Simulation summary

Task: estimate the ωB97M-V//r2SCAN+rVV10 result for fluorinated α-Al<sub>2</sub>O<sub>3</sub>(1-102) (8.2 nm⁻² terminal F, 8.2 nm⁻² bridging F) with adsorbed HF (coverage 0.82 × 10¹⁴ cm⁻², molecular state) (remark: not checked against measurements; partly dissociated, with a bond stretched by over 18%; the surface is metastable, as it has a lower form; a bond of the surface opens).
Answer: adsorption energy (negative if bound) -1.37 eV

Task: estimate the rev-vdW-DF2//r2SCAN+rVV10 result for the reaction SiMe3(NHSiMe3) → hmds* + H* (by N-H scission; SiMe3(NHSiMe3) = hexamethyldisilazane) on bare W(110) surface (A = 1.13 nm² per cell) (remark: not checked against measurements).
Answer: ΔE, separated reactants → adsorbed products, annealed surface -1.30 eV

Task: estimate the DFT-r2SCAN result for wurtzite Al<sub>0.75</sub>Sc<sub>0.25</sub>N co-doped with Hf on 4.17% of cation sites and C on 4.17% of anion sites (zero external stress, random alloy modelled by one Al<sub>34</sub>Sc<sub>12</sub>Hf<sub>2</sub>C<sub>2</sub>N<sub>46</sub> SQS) (remark: the same calculation in r2SCAN+rVV10 missed its lab check).
Answer: ion-clamped dielectric constant perpendicular to c 4.98 and ε<sub>∞</sub> parallel to c 5.33

Q: What does HSE06 on r2SCAN geometries give for an O atom (bonded to 1 In, 1 Ga and 1 Zn; 3.73 Å from the defect) at interstitial H (charge +1; as a hydroxyl; nearest metals Ga at 2.5 Å, Ga at 2.7 Å, In at 2.8 Å, Ga at 3.3 Å and Ga at 3.9 Å) in amorphous InGaZnO4 of low density (4.75 g/cm³) (remark: such values missed their lab check; a learned potential made the glass; includes a lasting rearrangement of the glass)?
A: The ¹⁷O quadrupole coupling C_Q (eQV_zz/h) is 5.95 MHz.